Formula & Case & Functional & Remark & Result \\
\hline
gas-phase DI channel e⁻ + CoF(CO) → 2e⁻ + Co(CO)⁺ + F & - & ωB97M-V//ωB97X-D3(BJ) & not checked against measurements; unsure, as CCSD(T) disagrees & thermochemical threshold energy at 0 K 12.14 eV \\
isolated neutral Kr–La diatomic system & zero of energy at infinitely separated atoms, lowest electronic state obtained & scalar-relativistic LDA & not checked against measurements & interaction energy (0.8 Å apart) 583.8 eV; interaction energy (0.9 Å apart) 372.9 eV; interaction energy (1 Å apart) 249.6 eV; interaction energy (1.1 Å apart) 171.7 eV; interaction energy (1.2 Å apart) 119.6 eV; interaction energy (1.3 Å apart) 83.49 eV \\
peroxide O-O dimer (self-trapped holes, defect charge +2) in amorphous In-Ga-O (1:1 In:Ga) & on atoms within a few angstroms of one oxygen site at the valence band top, originally bonded to indium atoms at 2.04, 2.10 and 2.11 Å & DD-PBE0 & a learned potential made the glass; not checked against measurements, and a related check on crystals missed; one site in one model & transition level below conduction band (+2/0) 2.01 eV; transition level above valence band (+2/0) 1.47 eV \\
[Ba(H2PO4)(H2O)8]⁺ cation in water & tricapped trigonal prismatic, singlet, ligand bound by 1 phosphoryl O, protonated at phosphoryl O ×2; ligand, in any protonation state: phosphate & ωB97M-V/SMD//B3LYP-D4 with 12 explicit outer waters & - & total intrinsic atomic orbital charge on the outer waters 0.45 e \\